First-principles data

We ran r²SCAN+U on NiO6Pb2Te [R-3, #148] and found that its largest atomic moment is 1.72 μB, its magnetisation is 0.00 T and its lead of parallel spins over the best other order is -18 meV per magnetic atom.